Task: estimate the r2SCAN result for β-Sn [I41/amd] (+1% biaxial strain in the (110) plane).
Answer: density of states within about 0.2 eV of the Fermi level 0.452 states/eV per atom, mean Fermi velocity 12.99 10⁵ m/s, Drude plasma energy (mean over directions) 8.862 eV, resistivity times mean free path, ρλ (mean over directions) 8.933 10⁻¹⁶ Ω m², energy relative to the unstrained cell 1.705 meV/atom and mean in-plane stress, positive in tension 1.053 GPa